First-principles data

Within WC, HfTe2 in P63mc (-0.8% biaxial strain in the (0001) plane) is found to have a N(E) within ~0.2 eV of EF of 0.291 states/eV per atom. InCrFBrCl in Pmm2 (spins alternating (001) planes) was studied in DFT (r2SCAN), where its average volume per atom equals 22.4 Å³ per atom. Within DFT (r2SCAN), NaClF in I4/mmm is found to have an average volume per atom of 17.0 Å³ per atom. RuGaH6 (ruthenium gallium hydride) in R-3 was studied in SevenNet-l3i5 (machine-learned potential) (remark: without LO-TO splitting), where its highest-frequency Γ mode without LO–TO splitting equals 1601 cm^-1.